First-principles data

At the RPBE at r²SCAN's lattice level, a Zr–N defect pair (Zr_{La}–N_{O}) in A-type La2O3 (q = 0, 4-fold coordinated O site, C3v symmetry) shows a N-Zr bond distance at the defect site of 1.976 Å.